| Crystal | Symmetry | Functional | Volume per atom [Å³ per atom] |
|---|---|---|---|
| CeGaSe₂ | P2₁/m | r²SCAN | 24.5 |